formula & space group & functional & formation energy [eV per atom] \\
\hline
SnTiO$_{4}$ & Cmmm & r2SCAN+rVV10 & -2.64 \\
ZnPtMg & Cmcm & r2SCAN & -0.55 \\
ZrCaGeO$_{5}$ & P$\bar{1}$ & r2SCAN & -2.98 \\
Tl-2234 (Cu$_{4}$Ca$_{3}$Ba$_{2}$Tl$_{2}$O$_{12}$) & - & r2SCAN & -1.81 \\
MnNiBi$_{2}$O$_{6}$ & C2/c & r2SCAN+U & -1.50 \\
La4Bi2Te & I-42d & r2SCAN & -1.25 \\
Au$_{2}$SrGeSe$_{4}$ & I222 & r2SCAN+rVV10 & -0.71 \\
FeNi$_{15}$Si$_{8}$O$_{32}$ & C2/m & r2SCAN+U & -2.06 \\